PbSi5C6 (space group C222) by HLE16 => calculated lowest direct bandgap 2.246 eV
Al7As2Sb5 (space group R3m) by rVV10 => calculated lowest direct bandgap 0.303 eV
BiFr4AsP4 (space group Fmm2) by TM => calculated lowest direct bandgap 0.512 eV
Ba3BSbO3 (space group P63/mmc) by r²SCAN => calculated lowest direct bandgap 2.059 eV